Computed values

Boltzmann equation in r2SCAN+rVV10, with In's mass set to 27 gives ordered In0.5Al0.5P (P-4m2, #115) (temperature: 300, mass of: In, mass: 27.0) a share of the lattice thermal conductivity that is tunnelling between modes at 300 K by the Boltzmann equation in r2SCAN, with one element's mass changed of 0.00 %, a share of the heat-carrying phonons' scattering that is by four-phonon collisions at 300 K by the Boltzmann equation in r2SCAN, with one element's mass changed of 10.0 %, a free path beyond which half of the heat is carried at 300 K by the Boltzmann equation in r2SCAN, with one element's mass changed of 261.2 nm, a lattice thermal conductivity along a at 300 K by the Boltzmann equation in r2SCAN, with one element's mass changed of 68.42 W/(m K), a lattice thermal conductivity along b at 300 K by the Boltzmann equation in r2SCAN, with one element's mass changed of 68.42 W/(m K) and a lattice thermal conductivity along c at 300 K by the Boltzmann equation in r2SCAN, with one element's mass changed of 60.70 W/(m K).